Crystal, Space group, Case, Theory, Atomic volume [Å^3/atom]
Ti₂HfCN₂, "Immm, orthorhombic", under 4 GPa pressure, PET-OMAD-S (machine-learned potential), 10.1
Ca₂TiSnO₆, "I4/m, tetragonal", -, DFT-PBEsol, 11.8